tetragonal Au2ZnSnTe4 [I-42m]; PBEsol; volume 31 Å^3/atom
MoTa2NbC4 [Pmm2], at 5 GPa; r2SCAN; volume 11 Å^3/atom